{"formula": "Sr2Ni(SeO3)3", "sg": "P-1, no. 2", "xc": "r²SCAN+U", "hole effective mass at 17° from the b axis [m_0]": 8.9, "hole mass 14° off [111] [m_0]": 22, "hole mass 19° off [10−1] [m_0]": 42}
{"formula": "Cu2GaAlS4", "sg": "I-42m", "xc": "r²SCAN", "hole effective mass mh* in the (001) plane [m_0]": 0.94, "mh* along c [m_0]": 1.1}
{"formula": "MnScWO6", "sg": "P42nm, no. 102", "xc": "r²SCAN+U", "hole effective mass mh* in the (001) plane [m_0]": 5.4, "mh* along c [m_0]": 8.0}
{"formula": "NaLi2TlI4", "sg": "I-42m, no. 121", "xc": "r²SCAN+rVV10", "hole effective mass mh* in the (001) plane [m_0]": 1.5, "mh* along c [m_0]": 5.3}
{"formula": "BaMgSi", "sg": "Pnma, no. 62", "xc": "r²SCAN", "mh* along c [m_0]": 0.31, "hole mass along the b-axis [m_0]": 0.41, "hole effective mass along the a axis [m_0]": 0.46}
{"formula": "Ac2PH2I", "sg": "P-3m1, no. 164", "xc": "r²SCAN", "hole effective mass mh* in the (001) plane [m_0]": 0.37}
{"formula": "C13H21NO4S", "sg": "C2", "xc": "r²SCAN+rVV10", "hole mass 14° off [101] [m_0]": 20, "hole mass along the b-axis [m_0]": 29, "hole mass 8° off [10−1] [m_0]": 32}
{"formula": "TlHgScF6", "sg": "P312, no. 149", "xc": "r²SCAN", "hole effective mass mh* in the (001) plane [m_0]": 2.1, "mh* along c [m_0]": 1.9}
{"formula": "Tl3PaPu3S8", "sg": "R-3m, no. 166", "xc": "r²SCAN+rVV10", "hole effective mass mh* in the (001) plane [m_0]": 8.3}
{"formula": "ordered AgSn0.5Si0.5Te2", "sg": "Fmm2, no. 42", "xc": "r²SCAN+rVV10", "hole mass along the b-axis [m_0]": 0.19, "hole effective mass along the a axis [m_0]": 0.44, "mh* along c [m_0]": 0.59}
{"formula": "KHCl2", "sg": "I4/mcm", "xc": "r²SCAN+rVV10", "hole effective mass mh* in the (001) plane [m_0]": 1.1, "mh* along c [m_0]": 22}
{"formula": "LiCr5S8", "sg": "Cm, no. 8", "xc": "r²SCAN", "hole mass along the b-axis [m_0]": 4.0, "hole effective mass at 2° from the a axis [m_0]": 16}
{"formula": "RbScSiO4", "sg": "P21/m, no. 11", "xc": "r²SCAN", "hole mass along the b-axis [m_0]": 1.2, "hole effective mass at 8° from the a axis [m_0]": 36}
{"formula": "Mn2TeO6", "sg": "Pbcm, no. 57", "xc": "r²SCAN+U", "mh* along c [m_0]": 1.8, "hole effective mass along the a axis [m_0]": 3.0, "hole mass along the b-axis [m_0]": 4.8}
{"formula": "YGaTeO6", "sg": "P-31c, no. 163", "xc": "r²SCAN", "hole effective mass mh* in the (001) plane [m_0]": 7.6, "mh* along c [m_0]": 4.6}
{"formula": "KAg2HfF8", "sg": "P-1, no. 2", "xc": "r²SCAN", "hole mass 5° off [1−11] [m_0]": 17, "hole mass 22° off [011] [m_0]": 33}